Computed values

r²SCAN run on V2Ni3O8 [Cmce, orthorhombic] finished: crystal density = 4.93 g/cm3, decomposition energy (negative if stable) = -24 meV atom⁻¹, cohesive energy per atom = 5.51 eV per atom [expt.: density = 4.86 g/cm³ (powder, X-ray density, X-ray and neutron diffraction)]
r²SCAN run on Ni4ZrMg [F-43m, cubic] finished: crystal density = 7.39 g/cm3, decomposition energy (negative if stable) = -36 meV atom⁻¹, cohesive energy per atom = 4.72 eV per atom, density of states at the Fermi energy = 0.49 per eV per atom
r²SCAN run on Cs3Ta(O2)4 [I-42m] finished: crystal density = 5.13 g/cm3, decomposition energy (negative if stable) = 102 meV atom⁻¹, cohesive energy per atom = 4.30 eV per atom
r²SCAN+rVV10 run on Pd2NbTe3 [P21/m, monoclinic] finished: crystal density = 7.72 g/cm3, decomposition energy (negative if stable) = 12 meV atom⁻¹, cohesive energy per atom = 4.30 eV per atom, density of states at the Fermi energy = 0.47 per eV per atom
r²SCAN run on Ba5Nb4O15 [P-3m1] finished: crystal density = 6.24 g/cm3, decomposition energy (negative if stable) = -42 meV atom⁻¹, cohesive energy per atom = 6.48 eV per atom
r²SCAN run on Al5Ni2La [Immm, orthorhombic] finished: crystal density = 4.78 g/cm3, decomposition energy (negative if stable) = -33 meV atom⁻¹, cohesive energy per atom = 4.54 eV per atom, density of states at the Fermi energy = 0.31 per eV per atom
r²SCAN+rVV10 run on ZnAgLaAs2 [P3m1, trigonal] finished: crystal density = 6.82 g/cm3, decomposition energy (negative if stable) = 29 meV atom⁻¹, cohesive energy per atom = 3.85 eV per atom
r²SCAN run on ZnAg2SiS4 [Pc, monoclinic] finished: crystal density = 4.36 g/cm3, decomposition energy (negative if stable) = -15 meV atom⁻¹, cohesive energy per atom = 3.58 eV per atom [expt.: density = 4.366 g/cm³ (monoclinic, calculated from X-ray cell)]
r²SCAN+U run on Ba4Cu2Sc2O9 [Fmmm] finished: crystal density = 5.54 g/cm3, decomposition energy (negative if stable) = 6 meV atom⁻¹
r²SCAN run on YAl3N4 [Cm] finished: crystal density = 3.84 g/cm3, decomposition energy (negative if stable) = 279 meV atom⁻¹, cohesive energy per atom = 5.70 eV per atom
r²SCAN run on Ga4Co3Mn [Cm, monoclinic] finished: crystal density = 8.28 g/cm3, decomposition energy (negative if stable) = 101 meV atom⁻¹, cohesive energy per atom = 3.71 eV per atom, density of states at the Fermi energy = 0.34 per eV per atom
r²SCAN run on Ta3O7F [Cmmm, orthorhombic] finished: crystal density = 7.17 g/cm3, decomposition energy (negative if stable) = 69 meV atom⁻¹, cohesive energy per atom = 7.15 eV per atom